1. reaction Ru(EtCp)2* → Ru(cyclo[C(CHCH3)CHCHCHCH])(EtCp)* + H* on Al-terminated RuAl(100) precovered with 1.9 CH3CH(CH2)CH3 per nm², surface cell area 1.61 nm²: optB88-vdW//rev-vdW-DF2 (remark: the same calculation in rev-vdW-DF2 missed its lab check on clean surfaces' barriers) activation barrier relative to the adsorbed reactant 1.34 eV, change in transition-state energy from the clean surface, with both energies relative to the gas -0.46 eV
2. surface step Al(acac)(CH3)2* → Al(acac)(CH3)* + CH3* over Rh(100), acac: acetylacetonate: rev-vdW-DF2 (remark: this method missed its lab check) activation barrier relative to the adsorbed reactant 0.07 eV, ETS relative to the gas-phase reactant -2.31 eV
3. decomposition of surface-bound HCOOH to surface-bound COOH and H on Ru(0001) with 9.8 coadsorbed O atoms per nm², surface cell area 1.02 nm²: rev-vdW-DF2 (remark: this method missed its lab check on clean surfaces' barriers; the barrier may be too high, as the path starts above the reactants' lowest state) activation barrier relative to the adsorbed reactant 1.06 eV, transition-state energy relative to the separately adsorbed products 0.89 eV, change in transition-state energy from the clean surface, with both energies relative to the gas 0.76 eV
4. the reaction CNH2* → NH2* + C* on Co/Si-terminated CoSi2(110): rev-vdW-DF2 (remark: this method missed its lab check) activation barrier relative to the adsorbed reactant 1.49 eV
5. the reaction Ti(CH3)2Cp2* → Ti(CH2)(CH3)Cp2* + H* on Si-terminated C54-TiSi2(111) precovered with 13.2 H per nm², 1.82 nm² cell: RPBE//rev-vdW-DF2 (remark: the surface itself rearranges; the layer rearranges into a lower form than its reference; the layer has a lower arrangement that the search missed; the barrier may be too high, as the path starts above the reactants' lowest state; counts from the reactant's rearranged layer; the top may be too high, as its layer is in a higher form than the reactant's; the search may have missed a lower arrangement of the layer; may include a further rebuilding of the surface; only an estimate, as no saddle converged; the reactant is unbound in this method, so this means little) activation barrier relative to the adsorbed reactant 2.24 eV
6. CH2N* dissociation to CH2* + N* on the (110) face of Al-terminated D0₂₃ (ZrAl3-type) ZrAl3: r2SCAN+rVV10//rev-vdW-DF2 (remark: the same calculation in rev-vdW-DF2 missed its lab check) activation barrier relative to the adsorbed reactant 1.43 eV
7. CH3OH(a) → CH3(a) + OH(a) on Ir(111) precovered with 2.9 × 10¹⁴ PF3/cm², surface cell area 1.03 nm²: RPBE//rev-vdW-DF2 activation barrier relative to the adsorbed reactant 2.15 eV, transition-state energy relative to the separately adsorbed products 2.00 eV, ETS relative to the gas-phase reactant 2.13 eV, change in transition-state energy from the clean surface, with both energies relative to the gas -0.11 eV
8. splitting of SiI2N(CH3)2* into N(CH3)2* and SiI2* on the Mo5Si3(110) surface with silicon as the outermost layer: RPBE//rev-vdW-DF2 activation barrier relative to the adsorbed reactant 0.30 eV
9. reaction Mo(C6H6)* → Mo(cyclo[CCHCHCHCHCH])* + H* on Si-terminated Mo3Si(110) precovered with 17.7 Si per nm², surface cell area 1.35 nm²: RPBE//rev-vdW-DF2 (remark: the barrier may be far too high, as the path may not begin at the reactant's lowest pose; the surface itself rearranges; the search may have missed a lower arrangement of the layer; the barrier may be too low, as DFT didn't follow the whole path) activation barrier relative to the adsorbed reactant 1.39 eV
10. COH* → OH* + C* on Al/Cu-terminated θ-CuAl2(101): rev-vdW-DF2 (remark: this method missed its lab check) activation barrier relative to the adsorbed reactant 0.16 eV
11. dissociation of surface-bound SiI2OC(CH3)(CHC(CH3)(O)) into surface-bound acetylacetonate (acac) and SiI2 on Ni/Si-terminated NiSi(010) (axes b < a < c), acac: acetylacetonate: RPBE//rev-vdW-DF2 (remark: the saddle has no imaginary mode on a rigid slab; the barrier may be too low, as DFT didn't follow the whole path; may include a sideways shift of the top layer, which this method favours) activation barrier relative to the adsorbed reactant 1.16 eV
12. the reaction AlH(CH3)2* → Al(CH3)2* + H* on Al/Ni-terminated NiAl(110) precovered with 3.7 (Cp) per nm², 1.64 nm² cell: r2SCAN+rVV10//rev-vdW-DF2 (remark: the same calculation in rev-vdW-DF2 missed its lab check on clean surfaces' barriers; the layer rearranges into a higher form than its reference, and a lower one may exist) activation barrier relative to the adsorbed reactant 0.39 eV